{"compound": "β-silicon nitride", "system": "B-on-N substitution, 2c Wyckoff site, 3 Si neighbors, mean distance 1.73 Å", "method": "hybrid DFT (HSE06)", "remark": "a charge may not be stable; the host's gap may be too narrow", "transition level above valence band (+2/+1) [eV]": 0.22, "transition level below conduction band (+2/+1) [eV]": 5.55}